Simulation summary

compound; space group; system; method; remark; result; experimental value
ordered YClI0.5Br1.5; P1; -; r²SCAN+D3(BJ); -; volume 35.7 Å³/atom; -
Hf2SnS4Se2; Cm; -; HSE06+D3(BJ); -; volume 22.4 Å³/atom; -
NbPd2Al; P4/mmm; at 6 GPa; v2-sregTM; -; "density of states within about 0.2 eV of the Fermi level 0.575 states/eV per atom; mean Fermi velocity 4.769 10⁵ m/s"; -
SrCuIrGe2; I-4m2; -; GGA-PBEsol; -; "elastic constant C33 122.1 GPa; elastic constant C44 52.64 GPa; Drude plasma energy (mean over directions) 4.867 eV; Drude plasma energy (in the basal plane) 4.903 eV; Drude plasma energy (along c) 4.795 eV; resistivity times mean free path, ρλ (mean over directions) 13.10 10⁻¹⁶ Ω m²"; -
ordered AlP0.5Sb0.5; R3m; at 4 GPa; PBE0-1/3; -; calculated smallest direct gap 2.512 eV; -
TiNb2VN4; Pmm2; -; HSE06; -; volume 9.7 Å³/atom; -
LaBiRuAlO6; R3; -; HSE03; doubtful: the run may have ended in a false, metastable or unconverged electronic or spin state; calculated band gap 0.00 eV; -
ordered NaBeAs0.75P0.25; I4mm; -; GGA-PBEsol; -; "hole mass (harmonic mean over directions) 0.292 m_e; shear modulus (Hill average) 33.61 GPa; Young's modulus (Hill average) 81.81 GPa; highest zone-centre vibration of the computed cell 551.2 cm⁻¹; energy of mixing from NaBeP and NaBeAs in the P4/nmm structure 1.525 meV/atom; Poisson's ratio (Hill average) 0.217"; -
Bi2S2Se; R3m; -; MACE-MPA-0+D3(BJ) (machine-learned potential); without LO-TO splitting; highest zone-center phonon frequency 265 cm-1; -
BaNi2Cu3; P6/mmm; -; r²SCAN; -; volume 15.6 Å³/atom; -
ordered Cd0.25Zn0.75S0.75Te0.25; P3m1; +0.75% uniaxial strain along [1-100]; HSE06; -; mean transverse strain -0.219 %; -
NbPt2Ni; I-4m2; -; GGA-PBEsol; -; formation energy -0.57 eV/atom; -
FePtNi; I4mm; +2.4% biaxial strain in the (110) plane; r²SCAN; -; volume 13.0 Å³/atom; -
La3CoSn; Pm-3m; -; HISS+SOC; -; calculated band gap 0.00 eV; -
CaSn3Te4; Pm-3m; -; GGA-PBEsol; -; "shear modulus (Hill average) 25.94 GPa; Young's modulus (Hill average) 65.81 GPa; highest zone-centre vibration of the computed cell 171.7 cm⁻¹; Poisson's ratio (Hill average) 0.269; longitudinal speed of sound in a polycrystal 3.680 km/s; transverse speed of sound in a polycrystal 2.070 km/s"; -
magnesium selenide; R3m; +0.8% uniaxial strain along [1-100]; GGA-PBEsol; -; "energy relative to the unstrained cell 0.209 meV/atom; uniaxial stress, positive in tension 0.336 GPa"; -
HfWSn; I4/mmm; -; GGA-PBEsol; -; lowest optical phonon at the zone centre (negative if imaginary) 66.08 cm⁻¹; -
B6Si; R-3m; -; HSE06; -; lowest optical phonon at the zone centre (negative if imaginary) 233.8 cm⁻¹; -
ordered AuAlSe1.5S0.5; P1; -; GGA-PBEsol; -; volume 20.7 Å³/atom; -
KCu3S2; P-3m1; -; r²SCAN; -; "lattice constant a 5.175 Å; lattice constant c 5.996 Å; density 3.509 g/cm³; mean distance to the nearest neighbour 2.357 Å"; KCu3S2 (CsAg3S2 type, C2/m): density 4.46 g/cm³ (X-ray density, X-ray diffraction)
RhCo7; Fm-3m; -; PET-OMat-S (machine-learned potential); -; "shear modulus (Hill average) 89.01 GPa; Young's modulus (Hill average) 226.2 GPa; elastic constant C11 229.7 GPa; elastic constant C12 131.7 GPa; elastic constant C44 132.6 GPa; Poisson's ratio (Hill average) 0.271"; -
Rb3Sc2AlSb3H3; R3; -; WC; -; mean electron effective mass 1.04 m_e; -
NbMoSe3Te; P3m1; -1% biaxial strain in the (0001) plane; r²SCAN+D3(BJ); -; "density of states within about 0.2 eV of the Fermi level 0.515 states/eV per atom; energy relative to the unstrained cell 2.701 meV/atom; mean in-plane stress, positive in tension -1.962 GPa"; -
Pt3Si2; P-3m1; on the lattice of Ir3Si2; GGA-PBEsol; -; resistivity times mean free path, ρλ (along c) 8.190 10⁻¹⁶ Ω m²; -
Sr3Sc2O6; I4/mmm; -2.4% biaxial strain in the (001) plane; r²SCAN; -; volume 14.6 Å³/atom; -
ZrAs2O6F2; P-3m1; on the lattice of ZrP2O6F2; rVV10; without LO-TO splitting; highest zone-center phonon frequency 1019 cm-1; -
ordered In0.5Al0.5Sb; P3m1; -; optB86b-vdW; -; calculated smallest direct gap 0.311 eV; -
HfSnO4; Pmmm; -; r²SCAN; without LO-TO splitting; highest zone-center phonon frequency 801 cm-1; -
W4Pt; R-3m; -; r²SCAN; -; volume 15.9 Å³/atom; -
ScPd2Cu; I4/mmm; -; PET-OMat-S (machine-learned potential); -; formation energy -0.69 eV/atom; -
pyrite-type cadmium peroxide; -; -; optPBE-vdW; -; formation energy -0.74 eV/atom; -
Cd3SnS4; P4/mmm; -; HSE06; without LO-TO splitting; highest zone-center phonon frequency 259 cm-1; -